DFT results

| compound | space group | functional | remark | site magnetic moment (max.) [Bohr magnetons] | magnetisation μ0M [T] | magnitude of the spin polarisation P at the Fermi energy [%] | magnetic energy difference ΔE = E_other − EFM (lowest-energy other order) [meV per magnetic atom] |
|---|---|---|---|---|---|---|---|
| SrRh2Bi2 | P4/nmm | r2SCAN+rVV10 | the magnetic order is undecided | 0.32 | 0.00 | 0.00 | -1 |
| Ca₄Fe₅Ni₆ | P6̄2m, no. 189 | r²SCAN | - | 2.98 | 0.78 | 46 | 21.7 |
| Ag₃HgRu₄O₁₂ | R3m, no. 160 | r²SCAN | - | 1.29 | 0.23 | 14 | -64 |
| Ag3SiO4 | P4/nmm | r²SCAN | - | 0.20 | 0.09 | 18 | 8 |